Crystal; Symmetry; Functional; Formation energy [eV per atom]
TaVCN; P-3m1; WC; -0.69